Relaxed structures from a DFT study of the etch step *OH + *OH → *O + H2O(g) (H2O forming from OH and a neighbouring OH; once the site has reacted with 2 HBr) on bare monoclinic HfO2(001)

They can include metastable forms and reference structures, such as a clean host or a free molecule. Learned potentials proposed many of the starting structures, and made any amorphous part.

A slab (Br2Hf32O63), relaxed in r2SCAN+rVV10 with the first 24 atoms held:
97
Lattice="10.179 0 0 0 10.3684 0 0 0 25" pbc="T T F"
O 4.043 3.686 6
O 9.132 3.686 6
O 4.043 8.87 6
O 9.132 8.87 6
O 1.29 1.035 6.263
O 6.38 1.035 6.263
O 1.29 6.219 6.263
O 6.38 6.219 6.263
Hf 2.806 4.949 6.895
Hf 7.896 4.949 6.895
Hf 2.806 10.133 6.895
Hf 7.896 10.133 6.895
Hf 0.106 2.399 7.099
Hf 5.196 2.399 7.099
Hf 0.106 7.583 7.099
Hf 5.196 7.583 7.099
O 1.55 3.67 7.667
O 6.64 3.67 7.667
O 1.55 8.854 7.667
O 6.64 8.854 7.667
O 3.633 1.3 7.998
O 8.723 1.3 7.998
O 3.633 6.484 7.998
O 8.723 6.484 7.998
O 3.933 3.969 8.559
O 9.015 3.966 8.598
O 3.923 9.144 8.59
O 9.018 9.154 8.588
O 0.876 1.589 8.976
O 5.964 1.593 8.974
O 0.876 6.772 8.998
O 5.966 6.779 8.991
Hf 2.482 2.796 9.447
Hf 7.561 2.797 9.472
Hf 2.462 7.999 9.481
Hf 7.562 7.989 9.464
Hf 4.757 0.226 9.811
Hf 9.83 0.243 9.815
Hf 4.745 5.409 9.811
Hf 9.839 5.41 9.837
O 1.209 4.127 10.323
O 6.326 4.17 10.294
O 6.319 9.336 10.299
O 1.214 9.353 10.309
O 3.197 1.286 10.697
O 8.273 1.28 10.697
O 3.174 6.476 10.749
O 8.277 6.489 10.736
O 3.616 3.839 11.084
O 8.701 3.855 11.207
O 3.561 9.007 11.194
O 8.665 9.018 11.186
O 5.592 1.02 11.609
O 0.493 1.066 11.651
O 0.445 6.188 11.685
O 5.514 6.163 11.676
Hf 2.09 4.933 12.083
Hf 7.142 4.947 12.11
Hf 2.058 10.145 12.095
Hf 7.143 10.144 12.085
Hf 4.4 2.45 12.419
Hf 9.549 2.479 12.512
Hf 4.268 7.513 12.515
Hf 9.371 7.551 12.478
O 5.777 8.867 12.937
O 6.026 3.548 12.961
O 0.681 8.893 12.972
O 0.882 3.686 13.076
O 2.92 1.279 13.292
O 8.008 1.315 13.301
O 2.657 6.44 13.405
O 7.804 6.481 13.354
O 3.37 3.893 13.651
O 3.068 9.101 13.841
O 8.307 3.963 13.915
O 8.163 9.124 13.852
O 5.323 1.529 14.25
O 5.048 6.749 14.333
O 0.191 1.651 14.374
O 10.178 6.748 14.392
Hf 6.979 2.536 14.711
Hf 1.967 2.668 14.766
Hf 6.504 8.048 14.785
Hf 1.476 8.074 14.824
Hf 4.077 0.158 14.943
Hf 9.186 0.174 14.961
Hf 8.736 5.64 15.131
Hf 3.487 5.518 15.15
O 0.369 9.376 15.777
O 5.442 9.356 15.761
O 7.847 1.226 15.906
O 2.86 1.288 15.918
O 2.178 4.243 15.879
O 7.634 6.951 15.985
O 2.654 7.062 16.007
Br 5.642 4.222 16.369
Br 9.349 4.06 17.022
